Simulation summary

Formula	System	Functional	Remark	Result
V_O-2H complex in a-GaZnO with Ga:Zn = 1:2	avg. over sites	r2SCAN + transition-state theory	a learned potential made the glass; not checked against measurements	log10(k/s⁻¹) of the lowest-barrier metal-to-metal H hop at 100 °C, q = 0 5.6; log10(k/s⁻¹) of the lowest-barrier metal-to-metal H hop at 250 °C, q = 0 7.8; log10(k/s⁻¹) of the lowest-barrier metal-to-metal H hop at 400 °C, q = 0 9.0
V_O-2H complex in a-InZnO with In:Zn = 1:2	avg. over sites	DD-PBE0 + transition-state theory with r2SCAN prefactors	a learned potential made the glass; not checked against measurements; a larger cell would probably lower r2SCAN's barrier at some sites	log10(Γ/s⁻¹) of the minimum-barrier 2 H(metal) → H(metal) + hydroxyl transition, q = 0, T = 100 °C -1.3; log10(Γ/s⁻¹) of the minimum-barrier 2 H(metal) → H(metal) + hydroxyl transition, q = 0, T = 250 °C 2.7; log10(Γ/s⁻¹) of the minimum-barrier 2 H(metal) → H(metal) + hydroxyl transition, q = 0, T = 400 °C 5.1
H_i in amorphous InGaZnO4 generated with a cooling rate of 3 K/ps	avg. over sites	HISS + transition-state theory with r2SCAN prefactors	a learned potential made the glass; not checked against measurements; in r2SCAN it would probably ionise first at some sites	log10(k/s⁻¹) of the lowest-barrier metal-to-metal H hop at 100 °C, q = -1 3.2; log10(k/s⁻¹) of the lowest-barrier metal-to-metal H hop at 250 °C, q = -1 6.0; log10(k/s⁻¹) of the lowest-barrier metal-to-metal H hop at 400 °C, q = -1 7.6
two H trapped at one O vacancy in amorphous In–Ga–Zn–O with an In:Ga:Zn cation ratio of 5:1:6	avg. over sites	HSE06 (relaxed in HSE06) + transition-state theory with r2SCAN prefactors	a learned potential made the glass; not checked against measurements	log10(k/s⁻¹) of the lowest-barrier metal-to-metal H hop at 100 °C, q = 0 3.6; log10(k/s⁻¹) of the lowest-barrier metal-to-metal H hop at 250 °C, q = 0 6.3; log10(k/s⁻¹) of the lowest-barrier metal-to-metal H hop at 400 °C, q = 0 7.8
substitutional hydrogen on an oxygen site, H_O, in amorphous indium gallium zinc oxide (In:Ga:Zn = 2:1:1)	avg. over sites	HSE06 (relaxed in HSE06) + transition-state theory with r2SCAN prefactors	a learned potential made the glass; not checked against measurements	common logarithm of the jump frequency in s⁻¹, lowest-barrier step from H on a metal to a hydroxyl group, charge +1, 100 °C -2.4; common logarithm of the jump frequency in s⁻¹, lowest-barrier step from H on a metal to a hydroxyl group, charge +1, 250 °C 2.0; common logarithm of the jump frequency in s⁻¹, lowest-barrier step from H on a metal to a hydroxyl group, charge +1, 400 °C 4.5
H at an O vacancy site in amorphous In Zn oxide with In and Zn in the atomic ratio 5:1	avg. over sites	HSE06 + transition-state theory with r2SCAN prefactors	a learned potential made the glass; not checked against measurements; only 10 of 21 sites gave a value; in r2SCAN it would probably ionise first at most sites	log10(k/s⁻¹) of the lowest-barrier metal-to-metal H hop at 100 °C, q = +1 -7.7; log10(k/s⁻¹) of the lowest-barrier metal-to-metal H hop at 250 °C, q = +1 -1.8; log10(k/s⁻¹) of the lowest-barrier metal-to-metal H hop at 400 °C, q = +1 1.5
interstitial H in amorphous In-Ga-Zn oxide (In:Ga:Zn = 1:4:1)	mean over sites	DD-PBE0 + transition-state theory with r2SCAN prefactors	a learned potential made the glass; not checked against measurements	lg(k/s⁻¹) of the lowest-barrier H⁺ hop to a different O at 100 °C, charge state +1 4.5; lg(k/s⁻¹) of the lowest-barrier H⁺ hop to a different O at 250 °C, charge state +1 6.9; lg(k/s⁻¹) of the lowest-barrier H⁺ hop to a different O at 400 °C, charge state +1 8.3
an O vacancy holding one H in amorphous In-Ga-Zn oxide (In:Ga:Zn = 2:3:1)	mean over sites	HSE06 (relaxed in HSE06) + transition-state theory with r2SCAN prefactors	a learned potential made the glass; not checked against measurements; in r2SCAN it would probably ionise first at some sites	common logarithm of the jump frequency in s⁻¹, lowest-barrier step from H on a metal to a hydroxyl group, charge +1, 100 °C -3.3; common logarithm of the jump frequency in s⁻¹, lowest-barrier step from H on a metal to a hydroxyl group, charge +1, 250 °C 1.4; common logarithm of the jump frequency in s⁻¹, lowest-barrier step from H on a metal to a hydroxyl group, charge +1, 400 °C 4.0
an O vacancy in amorphous Ga-Zn oxide (Ga:Zn = 1:1)	mean over sites	r2SCAN + transition-state theory	a learned potential made the glass; not checked against measurements	log10(k/s⁻¹) for the lowest-barrier vacancy jump at 100 °C, q = +2 2.8; log10(k/s⁻¹) for the lowest-barrier vacancy jump at 250 °C, q = +2 5.7; log10(k/s⁻¹) for the lowest-barrier vacancy jump at 400 °C, q = +2 7.4
interstitial H in amorphous In-Ga-Zn oxide (In:Ga:Zn = 2:1:3)	mean over sites	HSE06 + transition-state theory with r2SCAN prefactors	a learned potential made the glass; not checked against measurements; in r2SCAN it would probably ionise first at some sites	log10(k/s⁻¹) of the lowest-barrier metal-to-metal H hop at 100 °C, q = -1 3.0; log10(k/s⁻¹) of the lowest-barrier metal-to-metal H hop at 250 °C, q = -1 6.0; log10(k/s⁻¹) of the lowest-barrier metal-to-metal H hop at 400 °C, q = -1 7.6
interstitial H in non-crystalline In-Zn oxide of metal ratio In:Zn = 1:3	avg. over sites	HISS + transition-state theory with r2SCAN prefactors	a learned potential made the glass; not checked against measurements; only 7 of 28 sites gave a value; in r2SCAN it would probably ionise first at some sites; a larger cell would probably lower r2SCAN's barrier at most sites	common logarithm of the jump frequency in s⁻¹, lowest-barrier step from H on a metal to a hydroxyl group, charge -1, 100 °C -2.4; common logarithm of the jump frequency in s⁻¹, lowest-barrier step from H on a metal to a hydroxyl group, charge -1, 250 °C 2.1; common logarithm of the jump frequency in s⁻¹, lowest-barrier step from H on a metal to a hydroxyl group, charge -1, 400 °C 4.6
oxygen vacancy in amorphous In–Ga–Zn–O (In:Ga:Zn = 10:1:1)	avg. over sites	DD-PBE0 + transition-state theory with r2SCAN prefactors	a learned potential made the glass; not checked against measurements; only 11 of 28 sites gave a value; in r2SCAN it would probably ionise first at most sites; a larger cell would probably lower r2SCAN's barrier at most sites	log10(k/s⁻¹) for the lowest-barrier vacancy jump at 100 °C, q = 0 -13.1; log10(k/s⁻¹) for the lowest-barrier vacancy jump at 250 °C, q = 0 -5.4; log10(k/s⁻¹) for the lowest-barrier vacancy jump at 400 °C, q = 0 -1.1
H interstitial in 1:3:6 (In:Ga:Zn) amorphous In-Ga-Zn oxide	avg. over sites	HSE06 (relaxed in HSE06) + transition-state theory with r2SCAN prefactors	a learned potential made the glass; not checked against measurements; in r2SCAN it would probably ionise first at some sites	log10(k/s⁻¹) of the lowest-barrier metal-to-metal H hop at 100 °C, q = -1 2.8; log10(k/s⁻¹) of the lowest-barrier metal-to-metal H hop at 250 °C, q = -1 5.7; log10(k/s⁻¹) of the lowest-barrier metal-to-metal H hop at 400 °C, q = -1 7.3
H at an O vacancy site in amorphous Ga Zn oxide with Ga and Zn in the atomic ratio 1:5	avg. over sites	r2SCAN + transition-state theory	a learned potential made the glass; not checked against measurements	common logarithm of the jump frequency in s⁻¹, lowest-barrier step from H on a metal to a hydroxyl group, charge +1, 100 °C -2.7; common logarithm of the jump frequency in s⁻¹, lowest-barrier step from H on a metal to a hydroxyl group, charge +1, 250 °C 1.8; common logarithm of the jump frequency in s⁻¹, lowest-barrier step from H on a metal to a hydroxyl group, charge +1, 400 °C 4.4
an O vacancy holding one H in amorphous Ga-Zn oxide (Ga:Zn = 5:1)	mean over sites	HSE06 (relaxed in HSE06) + transition-state theory with r2SCAN prefactors	a learned potential made the glass; not checked against measurements	common logarithm of the jump frequency in s⁻¹, lowest-barrier step from H on a metal to a hydroxyl group, charge +1, 100 °C -2.6; common logarithm of the jump frequency in s⁻¹, lowest-barrier step from H on a metal to a hydroxyl group, charge +1, 250 °C 1.8; common logarithm of the jump frequency in s⁻¹, lowest-barrier step from H on a metal to a hydroxyl group, charge +1, 400 °C 4.4
oxygen vacancy in amorphous In–Ga–Zn–O (In:Ga:Zn = 2:1:2)	avg. over sites	DD-PBE0 + transition-state theory with r2SCAN prefactors	a learned potential made the glass; not checked against measurements; in r2SCAN it would probably ionise first at most sites; a larger cell would probably lower r2SCAN's barrier at most sites	log10(k/s⁻¹) for the lowest-barrier vacancy jump at 100 °C, q = 0 -13.8; log10(k/s⁻¹) for the lowest-barrier vacancy jump at 250 °C, q = 0 -5.8; log10(k/s⁻¹) for the lowest-barrier vacancy jump at 400 °C, q = 0 -1.3
an O vacancy in amorphous In-Ga oxide (In:Ga = 1:5)	mean over sites	DD-PBE0 + transition-state theory with r2SCAN prefactors	a learned potential made the glass; not checked against measurements	log10(k/s⁻¹) for the lowest-barrier vacancy jump at 100 °C, q = +2 2.9; log10(k/s⁻¹) for the lowest-barrier vacancy jump at 250 °C, q = +2 5.8; log10(k/s⁻¹) for the lowest-barrier vacancy jump at 400 °C, q = +2 7.4
H interstitial in 1:1:2 (In:Ga:Zn) amorphous In-Ga-Zn oxide	avg. over sites	DD-PBE0 + transition-state theory with r2SCAN prefactors	a learned potential made the glass; not checked against measurements	lg(k/s⁻¹) of the lowest-barrier H⁺ hop to a different O at 100 °C, charge state +1 4.2; lg(k/s⁻¹) of the lowest-barrier H⁺ hop to a different O at 250 °C, charge state +1 6.7; lg(k/s⁻¹) of the lowest-barrier H⁺ hop to a different O at 400 °C, charge state +1 8.0
interstitial molecular H2 in amorphous In2O3	average over sites adjacent to voids	HISS + transition-state theory with r2SCAN prefactors	a learned potential made the glass; not checked against measurements	log₁₀(k/s⁻¹) of the lowest-barrier H2 migration hop at 100 °C, q = 0 1.1; log₁₀(k/s⁻¹) of the lowest-barrier H2 migration hop at 250 °C, q = 0 4.4; log₁₀(k/s⁻¹) of the lowest-barrier H2 migration hop at 400 °C, q = 0 6.2
interstitial H2 in a-InGaZnO with In:Ga:Zn = 1:1:4	average over sites adjacent to voids	HSE06 + transition-state theory with r2SCAN prefactors	a learned potential made the glass; not checked against measurements	log₁₀(k/s⁻¹) of the lowest-barrier H2 migration hop at 100 °C, q = 0 0.0; log₁₀(k/s⁻¹) of the lowest-barrier H2 migration hop at 250 °C, q = 0 3.5; log₁₀(k/s⁻¹) of the lowest-barrier H2 migration hop at 400 °C, q = 0 5.4
V_O-2H complex in a-InGaO with In:Ga = 1:1	avg. over sites	DD-PBE0 + transition-state theory with r2SCAN prefactors	a learned potential made the glass; not checked against measurements	log10(Γ/s⁻¹) of the minimum-barrier 2 H(metal) → H(metal) + hydroxyl transition, q = 0, T = 100 °C -4.0; log10(Γ/s⁻¹) of the minimum-barrier 2 H(metal) → H(metal) + hydroxyl transition, q = 0, T = 250 °C 0.9; log10(Γ/s⁻¹) of the minimum-barrier 2 H(metal) → H(metal) + hydroxyl transition, q = 0, T = 400 °C 3.7
substitutional hydrogen on an oxygen site, H_O, in amorphous indium gallium zinc oxide (In:Ga:Zn = 3:1:1)	avg. over sites	HSE06 + transition-state theory with r2SCAN prefactors	a learned potential made the glass; not checked against measurements; in r2SCAN it would probably ionise first at some sites	common logarithm of the jump frequency in s⁻¹, lowest-barrier step from H on a metal to a hydroxyl group, charge +1, 100 °C -0.7; common logarithm of the jump frequency in s⁻¹, lowest-barrier step from H on a metal to a hydroxyl group, charge +1, 250 °C 3.2; common logarithm of the jump frequency in s⁻¹, lowest-barrier step from H on a metal to a hydroxyl group, charge +1, 400 °C 5.5
an O vacancy holding two H in amorphous In-Zn oxide (In:Zn = 1:5)	mean over sites	HSE06 + transition-state theory with r2SCAN prefactors	a learned potential made the glass; not checked against measurements; in r2SCAN it would probably ionise first at some sites; a larger cell would probably lower r2SCAN's barrier at most sites	log10 rate constant (s⁻¹) for the lowest-barrier formation of H2 from two metal-bound H, q = 0, T = 100 °C -4.2; log10 rate constant (s⁻¹) for the lowest-barrier formation of H2 from two metal-bound H, q = 0, T = 250 °C 0.9; log10 rate constant (s⁻¹) for the lowest-barrier formation of H2 from two metal-bound H, q = 0, T = 400 °C 3.8
an O vacancy holding one H in amorphous Ga2O3	mean over sites	HSE06 (relaxed in HSE06) + transition-state theory with r2SCAN prefactors	a learned potential made the glass; not checked against measurements	log10(k/s⁻¹) of the lowest-barrier metal-to-metal H hop at 100 °C, q = +1 -8.4; log10(k/s⁻¹) of the lowest-barrier metal-to-metal H hop at 250 °C, q = +1 -2.1; log10(k/s⁻¹) of the lowest-barrier metal-to-metal H hop at 400 °C, q = +1 1.3